Calculations on the (11-20) surface plane of trigonal WTiSi2C4 (P3m1) (film 4.7 angstroms in thickness) with HSE12s yield a density of states within about 0.2 eV of the Fermi energy of 0.106 states/eV per atom.

With OFR2, we obtain for the (100) surface plane of orthorhombic La3Ni (Pnma) (film 10.5 angstroms in thickness) a density of states within about 0.2 eV of the Fermi energy of 1.365 states/eV per atom.